First-principles data

Within transition-state theory on rev-vdW-DF2//r²SCAN+rVV10 (no better than guessing on published processes), the initial uptake of tricarbonyl(trimethylenemethane)ruthenium after the inhibitor acetic acid (100 Pa; a full layer wherever it stays) on bare Ru(0001) versus amorphous TiO2 with 4.1 OH per nm² (precursor at 10 Pa) (remark: this method missed its lab check on sticking probabilities; first steps on ideal surfaces, not a film's selectivity; one patch of a glass that a learned potential made; this approach missed its lab check on selectivity; uptake on Ru(0001) is rough; uptake on TiO2 may be too high) is found to have a decadic logarithm of the uptake rate ratio r(Ru(0001))/r(TiO2) at 150 °C of -9.5, a decadic logarithm of the uptake rate ratio r(Ru(0001))/r(TiO2) at 250 °C of -7.8 and a decadic logarithm of the uptake rate ratio r(Ru(0001))/r(TiO2) at 350 °C of -6.6.